Task: estimate the r2SCAN result for orthorhombic SrCu2O4 (No. 69).
Answer: magnetic moment 0.0 μB per atom

Task: estimate the r2SCAN+rVV10 result for tetragonal CdI2 (No. 137).
Answer: magnetic moment 0.0 μB per atom

Task: estimate the r2SCAN+rVV10 result for trigonal CaMg2P2 (No. 164).
Answer: magnetic moment 0.0 μB per atom

Task: estimate the r2SCAN result for orthorhombic CuAl2Ge2As5 (No. 44).
Answer: magnetic moment 0.0 μB per atom

Task: estimate the PBEsol result for cubic BeAlB (No. 216).
Answer: magnetic moment 0.0 μB per atom

Q: What does r2SCAN give for cubic TiMn (No. 221) (remark: the magnetic order is undecided)?
A: The magnetic moment is 0.5 μB per atom.

Q: What does r2SCAN give for rhombohedral LaBiHI2 (No. 166)?
A: The magnetic moment is 0.0 μB per atom.

Q: What does r2SCAN+rVV10 give for Cs2Pd3Se4 (Fmmm)?
A: The magnetic moment is 0.0 μB per atom.

Task: estimate the r2SCAN+rVV10 result for rhombohedral NaGeBr3 (No. 161).
Answer: magnetic moment 0.0 μB per atom

Q: What does r2SCAN give for tetragonal Zn(SeCN)2 (No. 82)?
A: The magnetic moment is 0.0 μB per atom.

Task: estimate the r2SCAN+rVV10 result for monoclinic SiSe2 (No. 14).
Answer: magnetic moment 0.0 μB per atom

Q: What does HSE06 give for NaCl-type CuBr?
A: The magnetic moment is 0.0 μB per atom.